Compound & Space group & Theory & Result \\
\hline
BaHfAs$_2$ & R$\bar{3}$m, #166 & GGA-PBEsol & density of states within about 0.2 eV of the Fermi level 0.188 states/eV per atom; mean Fermi velocity 5.885 10⁵ m/s \\
Ta$_4$RhAu$_3$ & I4/mmm, #139 & optPBE-vdW & density of states within about 0.2 eV of the Fermi level 0.653 states/eV per atom \\
ZrRuAl & Cmcm, #63 & GGA-PBEsol & density of states within about 0.2 eV of the Fermi level 0.576 states/eV per atom; shear modulus (Hill average) 69.87 GPa; Young's modulus (Hill average) 183.7 GPa; Drude plasma energy (mean over directions) 4.742 eV; resistivity times mean free path, ρλ (mean over directions) 11.60 10⁻¹⁶ Ω m²; Poisson's ratio (Hill average) 0.315 \\
InGa3AsBi3 & R3m & r2SCAN+SOC & density of states within about 0.2 eV of the Fermi level 0.095 states/eV per atom \\